First-principles data

substitutional As on Si site 1 (4 Si neighbors) in layer 3 of the a-Ti0.50(Si,Ge)0.50/Si0.5Ge0.5 contact (sample 23) by HSE06 with spin–orbit coupling → segregation energy relative to the bulk -0.72 eV, electron Schottky barrier shift Δφ_Bn -0.710 eV
O* on Pt_ML/Ir(111) after O2 exposure (10 L, T = 450 K) by kinetic Monte Carlo on the mean of r2SCAN and BEEF-vdW → θ_O 0.00 ML
(20-23) grain boundary in ruthenium doped interstitially with oxygen at position 1 by r²SCAN → average segregation energy per defect -2.59 eV, E_GB 0.39 J/m^2, excess volume V_ex 0.412 Å, specific resistance 0.741 fΩ m²
O_ads on Zr(0001) (O2 dose 4.33 L, dosing temperature 450 K) by BEEF-vdW (VASP) → differential adsorption energy ΔE_diff of the last O adatoms -5.55 eV, average adsorption energy E_ads per oxygen adatom -5.69 eV
Si hopping along O-Si⁴⁺-O at a Si(110)/SiO2 interface, model A (around 12: Si-O-Si 131° and 129°) at -0.1% strain by r2SCAN (VASP, relaxed, arrangements: 3) → formation energy referenced to the atom in crystalline Si 3.81 eV
O2 on bare Rh_ML/Ir(111) by r2SCAN (our DFT code, free layers: 2, k points: 12, layers: 4) (remark: may be unconverged) → work function before O2 adsorption 5.08 eV
Σ13(510) boundary in tungsten with boron occupying interstice 1 and silicon replacing the host atom at the loose site by r²SCAN → average segregation energy per defect -1.67 eV, excess volume V_ex 1.11 Å, specific resistance 1.257 fΩ m²
C substituting for Ge in an amorphous Ti0.50(Si,Ge)0.50 contact film on Si0.5Ge0.5 (sample 10, site 11, 6 Ti and 2 Si neighbors) by a tunnelling model on HSE06 with spin–orbit coupling → log₁₀[ρ_c/(Ω cm²)] -9.03
S-decorated Mo Σ9(114) grain boundary (GB variant 2, interstitial site 3) by LDA (CP2K, on a learned potential's structure) → specific resistance 1.195 fΩ m²
substitutional Ga on Si site 2 (2 Ge and 2 Si neighbors) in layer 2 of the a-Ti0.50(Si,Ge)0.50/Si0.5Ge0.5 interface (sample 3) by r2SCAN (VASP, unrelaxed, k points: 4) → segregation energy relative to the bulk -0.3 eV, electron Schottky barrier shift Δφ_Bn 0.300 eV
O_ads on Pt(111) (O2 dose 3 L, dosing temperature 250 K) by kinetic Monte Carlo on the mean of r2SCAN and BEEF-vdW (remark: a saddle wasn't confirmed) → θ_O 0.00 ML
oxygen on Ir(111) at +1.3% strain by HSE06 (VASP, free layers: 2, k points: 12, layers: 4) → energy of adsorption of oxygen at 1/4 ML surface coverage -1.72 eV, ΔWF at 1/4 ML coverage 0.21 eV
O adlayer on a monolayer Al film on the W(110) substrate by the mean of r2SCAN and BEEF-vdW → energy of adsorption of oxygen at 1/4 ML surface coverage -4.50 eV, differential adsorption energy of oxygen on going from 1/4 to 1/2 monolayer -4.30 eV, differential adsorption energy of oxygen on going from 1/2 to 1 monolayer -5.00 eV, ΔWF at 1/4 ML coverage 0.05 eV, perpendicular O vibrational frequency at 1/4 ML 454 cm^-1, energy change ΔE for reversing the order of the top two layers beneath an oxygen adlayer 1.1 eV per atom
O_ads on Mo(110) (O2 dose 114 L, dosing temperature 400 K) by r2SCAN (VASP, runs: 128) → differential adsorption energy ΔE_diff of the last O adatoms -3.38 eV, average adsorption energy E_ads per oxygen adatom -4.07 eV
Al substituting for Ge in an amorphous Ti0.62(Si,Ge)0.38 contact film on Si0.5Ge0.5 (sample 4, site 6, 7 Ti and 2 Si neighbors) by r²SCAN → ΔV on dopant incorporation 0.812 Å3, E_res after dopant removal 0.00068 eV, unsigned residual change in volume following dopant removal 0.0095 Å3
compound F3Si–OCH3 by ωB97M-V (Psi4, def2-TZVPD, basis: jun-cc-pV(Q+d)Z) → ΔE_rxn with atomic F -1.645 eV